DFT results

compound, case, method, remark, ¹⁷O QCC (C_Q) [MHz]
amorphous In-Ga-Zn-O (In:Ga:Zn = 10:1:1), "O atom (bonded to 4 In; to 3 In without the defect; 3.98 Å from the defect) at an O vacancy with one H 3.6 Å away (charge -1; as H on metal; the missing O was bonded to 3 In and 1 Zn; the metals nearest to the vacant site are In at 1.7 Å, In at 2.0 Å, In at 2.3 Å, In at 3.5 Å and In at 3.9 Å)", LAK on r2SCAN geometries, "such values missed their lab check; a learned potential made the glass; it may ionize in a larger cell; metals trap two of the electrons, and in HSE06 such forms are almost never as stable as charge +1", 2.15
a-InGaZnO4 at a low density of 5.53 g/cm³, "O atom (bonded to 1 In, 1 Ga and 1 Zn; 3.07 Å from the defect) at interstitial H (charge +1; as a hydroxyl; nearest metals Ga at 2.3 Å, Zn at 2.3 Å, Zn at 2.7 Å, Ga at 2.8 Å and In at 3.0 Å)", HSE06 on r2SCAN geometries, such values missed their lab check; a learned potential made the glass, 5.86